## (101) surface of α-cristobalite SiO2 with 4.9 Q³ silanols/nm², band of the O-H stretch of OH bonded to Hf and Si (one mode per cell) at the reacting site before the step Hf-O-H* + SiH(NMe2)3 → Hf-O-SiH(NMe2)2* + HNMe2 (earlier: HfCl4 binds at O-H and loses Cl as HCl, then H2O replaces the grafted group's Cl with OH, releasing HCl (three times)), 1.6 nm² surface cell
rev-vdW-DF2 results
mean length of the stretching bonds: 0.979 Å